DFT results

compound & space group & system & method & result \\
\hline
barium silver fluoride (BaAgF5) & No. 119 & - & r2SCAN+rVV10 & computed Kane energy of the transition across the least direct gap 0.00 eV \\
Tc3O8F5 & P-1 & - & r2SCAN+rVV10 & computed Kane energy of the transition across the least direct gap 0.01 eV \\
BaHfS3 & P63mc & gap: HSE06, wavelength: 589, thickness: 500 & r2SCAN meta-GGA & computed Kane energy of the transition across the least direct gap 0.00 eV \\
rubidium gallium bismuth hydride (Rb2GaBiH2) & No. 44 & - & r2SCAN+rVV10 & computed Kane energy of the transition across the least direct gap 0.42 eV; computed height of the onset of absorption above the band gap 0.17 eV \\
ordered KBa0.5Sr0.5As & No. 160 & - & r2SCAN+rVV10 & computed Kane energy of the transition across the least direct gap 0.07 eV \\
LiMg2TcN4 & Pnma & - & r2SCAN meta-GGA & computed Kane energy of the transition across the least direct gap 0.19 eV \\
InSiTe3 & No. 162 & - & r2SCAN+rVV10 & computed Kane energy of the transition across the least direct gap 0.02 eV; computed height of the onset of absorption above the band gap 0.65 eV \\
Al12Sr8O21Te2 & No. 1 & - & r2SCAN meta-GGA & computed Kane energy of the transition across the least direct gap 0.18 eV \\